First-principles data

cubic Sc$_{4}$P$_{3}$N (space group Pm$\bar{3}$m, #221) was studied in DFT (r2SCAN), where its density equals 3.470 g/cm³, its mean distance to the nearest neighbour equals 2.579 Å, its lattice constant a equals 5.158 Å, its mean distance from N to its 6 nearest neighbours equals 2.579 Å and its mean distance from P to its 6 nearest neighbours equals 2.579 Å. In4AlN5 (space group I-4m2) was studied in SCAN (remark: doubtful: it includes the strain energy of another functional's geometry), where its formation energy equals -0.36 eV per atom. Ru5CoAl6 (space group Cmmm) was studied in PET-OMat-S (machine-learned potential), where its volume equals 13.3 Å³ per atom. Within DFT (r2SCAN), monoclinic BiSO$_{3}$F (space group P2$_{1}$/m, #11) is found to have a volume of 17.4 Å³ per atom. cubic ordered PtSe$_{0.75}$S$_{0.25}$ (space group Pm$\bar{3}$m, #221) was studied in WC, where its density of states within about 0.4 eV of the Fermi level equals 0.516 states/eV per atom. A (100)-oriented surface of tetragonal VSiSb (space group P4/nmm, #129) (5.3 Å thick) was studied in hybrid DFT (HSE06) (remark: doubtful: it includes the strain energy of another functional's geometry), where its surface energy equals 1.46 J/m². Ag substituting for Mg (site 1 of 2) in MgHgS2 (space group P1) (1 in 8) was studied in r2SCAN-L, where its computed widest gap near the Fermi level equals 1.146 eV and its computed gap between filled and empty levels equals 0.000 eV. Within DFT (r2SCAN), tetragonal NiSr$_{2}$O$_{3}$Cl (space group P4/nmm, #129) is found to have a net magnetic moment of 0.14 μB per atom. The (100) surface of Fe2PdNi2 (space group P4/mbm) (6.7 Å film) was studied in DFT (PBEsol), where its density of states within about 0.2 eV of the Fermi level equals 0.953 states/eV per atom, its spin polarisation near the Fermi level equals -69.45 % and its largest spin moment on one atom equals 2.980 μB. Within DFT (r2SCAN), a (11$\bar{2}$0)-oriented surface of hexagonal ordered Hf$_{0.5}$Zr$_{0.5}$B$_{2}$ (space group P6/mmm, #191) (7.9 Å thick) is found to have a computed band gap of 0.00 eV. monoclinic AgNa$_{3}$Fr$_{4}$S$_{4}$ (space group C2/m, #12) was studied in PET-MAD-S 1.6+D3(BJ) (machine-learned potential), where its formation energy equals -1.00 eV per atom. Within r2SCAN+D3(BJ), the neutral Ge vacancy (site 1 of 3) in trigonal ordered Sn$_{0.5}$Ge$_{1.5}$C (space group P3m1, #156) (periodic cell with 24 atoms) is found to have a density of states within about 0.4 eV of the Fermi level of 0.205 states/eV per atom.